According to TASK, nitrogen vacancy (V_N) in the vicinity of the Al2O3/Al0.25Ga0.75N(0001) interface (Al0.25Ga0.75N side of interface 2, the N-face (000-1) of Al0.25Ga0.75N facing Al2O3, 0.9 Å in, 1 Al and 3 Ga neighbours) (remark: one site in one model; the defect moves or rebonds away from this site; includes a wider rearrangement of the stack; not converged with the cell's size; the same calculation in HSE06 missed its lab check) has an effective correlation energy U (charge +2) of -0.08 eV.
At the DFT (r2SCAN) level, a vacant As site near the interface of Al2O3 with As-terminated In0.5Ga0.5As(001) (In0.5Ga0.5As side of interface 1 (upper As-terminated (001) face, against Al2O3), 6.8 Å deep, coordinated by 2 Ga + 2 In) (remark: one site in one model; the same calculation in HSE06 missed its lab check) shows an effective correlation energy U (charge +2) of -0.52 eV, an effective correlation energy U (charge +1) of 1.23 eV and an effective correlation energy U (charge 0) of -0.05 eV.
At the HISS level, an interstitial H atom close to the interface of amorphous HfO2 with single-layer WS2 (monolayer WS2, 0.4 Å from interface 2, O CN = 1 at q = +1, Hf CN = 1 at q = -1) (remark: one site in one model; the same calculation in HSE06 missed its lab check) shows an effective correlation energy U (charge 0) of -3.16 eV.
At the HISS level, a Ga vacancy near the interface of pseudomorphic Al0.5Ga0.5N on GaN(0001) (3.6 Å into the GaN from interface 1, the Ga face, (0001), of GaN against Al0.5Ga0.5N, at a site bonded to 4 N) (remark: one site in one model; a broken-symmetry spin state; the same calculation in HSE06 missed its lab check) shows an effective correlation energy U (charge 0) of 0.55 eV.
According to hybrid DFT (HSE06), interstitial H near the SiO2/Si0.5Ge0.5(001) interface, with Si0.5Ge0.5 strained to match Si (5.4 Å inside a-SiO2 from interface 1, coordinated by 1 O (q = +1) or 1 Si (q = -1)) (remark: one site in one model; its depth differs with its charge; this method missed its lab check) has an effective correlation energy U (charge 0) of -1.05 eV.